Simulation summary

Crystal	Symmetry	System	Functional	Remark	Result
low quartz (SiO₂)	-	Zr_Si-Ga_Si pair, net spin 1 μB at charge 0 and 0 μB at charge -1	HISS	the pair isn't bound at some charges; from an extrapolated curve; such barriers missed their lab check, and real ones can be far lower	classical h⁺ capture barrier (CCD curve crossing, q_initial = -1) 0.13 eV
zinc-blende GaP	F-43m	Mg on Ga's site next to Zn on Ga's site, charge -1, spin 1/2, about Cs symmetry, nucleus: Mg with 4 P at 2.45 to 2.52 Å, part of the defect, 2.52 Å from the atom with the most spin	PBEsol on HSE06 geometries	probably depends on the cell's size; the isotropic part lacks core polarization	²⁵Mg Fermi contact term a_iso 0.14 MHz; axial component b of the ²⁵Mg hyperfine tensor (A∥ = A_iso + 2b) -0.83 MHz